We ran hybrid DFT (HSE06) on Ba6Sb3P (P21/c) and found that its calculated band gap is 1.37 eV.